Computed values

[DFT (r2SCAN)] Sn₂Ag₃AuIn₂Bi₂ in P3m1 (remark: doubtful: the cell and its end members may not have kept one structure): enthalpy of mixing ΔH_mix from the P3m1 end members SnAu₂InBi and SnAg₂InBi = 76.14 meV atom⁻¹
[vdW-DF3-opt2] SnAgAuInBi in P3m1 (remark: doubtful: it includes the strain energy of another functional's geometry): enthalpy of mixing ΔH_mix from the P3m1 end members SnAu₂InBi and SnAg₂InBi = 79.73 meV atom⁻¹